Computed values

We ran r2SCAN with hybrid band edges on the GaN–a-Ga₀.₇Al₀.₃O₀.₉₁N₀.₃₉ interface (remark: a learned potential made the glass; this method failed a lab check: barrier for electrons) and found that its CBO (barrier for electrons) is 0.719 eV. When a film of HfSi on CdZnTe₂(001) is calculated with r2SCAN with HSE06 band edges (remark: this method failed a lab check: a barrier's change between two contacts on one III–V crystal; this method failed a lab check: a barrier's change between two nitrides or other such compounds on Si or Ge), the n-type SBH is 1.00 eV and the p-type SBH is 0.47 eV. When Fd-3m LiGa(111) on Fm-3m GeTe(111) is calculated with r2SCAN+rVV10 with HSE06 band edges (remark: this method failed a lab check: a barrier's change between two metals on one substrate), the n-type SBH is 0.64 eV and the p-type SBH is -0.36 eV. We ran r2SCAN+rVV10 with HSE06 band edges on the Bi(01-12)/ZrNCl monolayer contact (remark: this method failed a lab check: a barrier's change between two contacts, against spectra) and found that its n-type SBH is 0.198 eV and its p-type SBH is 2.683 eV. We ran r2SCAN+rVV10 with HSE06 band edges on an Ag(111) coating on TeO₂(101) (paratellurite type) and found that its n-type SBH is 1.38 eV. When a film of Ta₂Si on Si(100), with Cl segregation is calculated with r2SCAN with HSE06 band edges (remark: this method failed its lab check), the n-type SBH is 0.33 eV and the p-type SBH is 0.79 eV. When a film of ScRu on ZnO(0001) is calculated with r2SCAN with HSE06 band edges (remark: this method failed its lab check), the n-type SBH is -0.79 eV and the p-type SBH is 3.29 eV. When the Ta₂Te₃(20-1)/cubic HfO₂(110) interface is calculated with r2SCAN+rVV10 with HSE06 band edges (remark: this method failed a lab check: a barrier's change between two metals on one substrate), the n-type SBH is 3.73 eV and the p-type SBH is 1.70 eV. When the Er(10-10)/GeS(100) interface is calculated with r2SCAN+rVV10 with HSE06 band edges (remark: this method failed a lab check: a barrier's change between two metals on one substrate; 4f levels left out), the n-type SBH is 0.34 eV and the p-type SBH is 1.35 eV. When Pm-3m RuAl(100) on I-42d ZnSiAs2(100) is calculated with r2SCAN+rVV10 with HSE06 band edges (remark: this method failed a lab check: a barrier's change between two metals on one substrate), the n-type SBH is 0.98 eV and the p-type SBH is 0.71 eV. When a film of TiB₂ on BP(001) is calculated with r2SCAN with HSE06 band edges (remark: this method failed a lab check: a barrier's change between two contacts on one III–V crystal; this method failed a lab check: a barrier's change between two nitrides or other such compounds on Si or Ge), the n-type SBH is 0.92 eV and the p-type SBH is 1.03 eV. When a film of Nb₄N₅ on BeTe(110) is calculated with r2SCAN with HSE06 band edges (remark: this method failed its lab check), the n-type SBH is 2.01 eV and the p-type SBH is 0.40 eV.